First-principles data

DFT-LDA run on HfPtS4 (C2/m) finished: CBM effective mass = 0.51 m_e